{"formula": "Si2CSn", "sg": "Fmm2, #42", "case": "-1% uniaxial strain along [001]", "xc": "r2SCAN", "d_max from C to its first coordination shell [Å]": 1.916, "average strain perpendicular to the loading direction [%]": 0.238}
{"formula": "LiC", "sg": "Immm", "xc": "PBEsol", "d_max from C to its first coordination shell [Å]": 1.259}